Calculated properties

Within HISS, Nb incorporated on the Hf sublattice (NbHf) in monoclinic HfO₂ (net spin 0 μB at charge +1 and 1 μB at charge 0) (remark: the host also self-traps holes; such barriers missed their lab check, and real ones can be far lower) is found to have a ΔEb for h⁺ capture (Marcus), initial charge state 0 of 2.40 eV.

Within DFT-r2SCAN, Pt on Si's site next to interstitial Na in diamond cubic Si (Fd-3m) (net spin 0 μB at charge +1 and 1 μB at charge 0) (remark: the spin is unsure; the carrier changes its orbital on the way; such barriers missed their lab check, and real ones can be far lower) is found to have an Eb (Marcus), electron capture, q = +1 of 0.19 eV.